Computed values

Within r2SCAN, θ-CuAl2 (112)[1-10] STGB containing Zn substituted for Cu (1.21 solute atoms per nm²) (remark: may include another fault beside the boundary; a lower structure may exist) is found to have a minimum Zn-Cu distance of 2.44 Å, a minimum Zn-Al distance of 2.50 Å and a grain boundary expansion relative to the clean boundary, measured along the boundary normal of 0.04 Å.